First-principles data

formula, space group, functional, average distance between Hg and its 4 nearest neighbours [Å]
BeCdHg3Te5, #1, r²SCAN, 2.844